Computed values

| compound | space group | system | functional | remark | formation enthalpy [eV] |
|---|---|---|---|---|---|
| Mn$_{2}$Ni$_{9}$Pt | Cmmm, #65 | neutral nickel vacancy (site 4 of 4), 24-atom cell, from the pure elements | DFT (r2SCAN) | doubtful: it includes the strain energy of another functional's geometry | 1.4 |
| HfIr3B4 | P63/m | neutral Hf-on-Ir antisite, 32-atom cell, from the pure elements | r2SCAN+D3(BJ) | - | 0.4 |
| AuCsPRb | Ama2, #40 | neutral helium interstitial defect, 32-atom cell, from the pure elements | r2SCAN+SOC | doubtful: it includes the strain energy of another functional's geometry | 0.6 |
| LaPtBi | P63mc | neutral Pt vacancy, 54-atom cell, from the pure elements | MACE-MPA-0 (machine-learned potential) | - | 1.2 |
| Hf$_{5}$Ru$_{6}$Zr | Cmmm, #65 | neutral hafnium vacancy (site 1 of 3), 36-atom cell, from the pure elements | BEEF-vdW | doubtful: it includes the strain energy of another functional's geometry | 3.9 |
| MgY2SiO6 | R-3 | neutral Si vacancy, 40-atom cell, from the pure elements | hybrid DFT (HSE06) | doubtful: it includes the strain energy of another functional's geometry | 15.9 |
| In$_{8}$P$_{5}$Sb$_{3}$ | Cm, #8 | neutral antimony-on-phosphorus antisite defect (site 1 of 5), 32-atom cell, from the pure elements | hybrid DFT (HSE06) | doubtful: it includes the strain energy of another functional's geometry | 0.4 |
| Ba$_{2}$BiO$_{6}$Ta | R$\bar{3}$, #148 | neutral bismuth vacancy, 40-atom cell, from the pure elements | hybrid DFT (HSE06) | doubtful: it includes the strain energy of another functional's geometry | 5.8 |
| In$_{3}$Mg$_{3}$PdRh$_{2}$ | P$\bar{6}$2m, #189 | neutral magnesium-on-indium antisite defect, 27-atom cell, from the pure elements | DFT-PBEsol | - | 0.1 |
| Nb$_{14}$PtSn | Cmmm, #65 | neutral niobium vacancy (site 3 of 6), 32-atom cell, from the pure elements | DFT-PBEsol | - | 3.9 |
| Ga4AlSb5 | I-4 | neutral Al-on-Sb antisite (next to 4 Ga), 30-atom cell, from the pure elements | DFT (r2SCAN) | doubtful | 1.8 |
| TiNbV4 | F-43m | neutral V-on-Ti antisite, 24-atom cell, from the pure elements | BEEF-vdW | doubtful: it includes the strain energy of another functional's geometry | 0.2 |